{"formula": "antiperovskite InTi₃N", "case": "Bi at the In position, 1 in 8", "xc": "r2SCAN+rVV10", "remark": "doubtful: the cells may be in different spin or electronic states, so their differences needn't come from the stated change", "ΔE_sub [eV]": 0.87}
{"formula": "ZrTa3Ga2", "sg": "Fmm2", "case": "Hf substituting for Ta (next to 4 Ga, 8 Ta and 3 Zr), 1 in 18", "xc": "HSE06", "ΔE_sub [eV]": -0.43}
{"formula": "AlB2-type MgB₂", "sg": "P6/mmm, no. 191", "case": "Bi at the Mg position, 1 in 8", "xc": "PET-OMat-S (machine-learned potential)", "ΔE_sub [eV]": 3.60}
{"formula": "weissbergite (TlSbS₂)", "case": "P at the S position (site 4 of 4), 1 in 16", "xc": "r2SCAN", "remark": "doubtful: it includes the strain energy of another functional's geometry", "ΔE_sub [eV]": 2.24}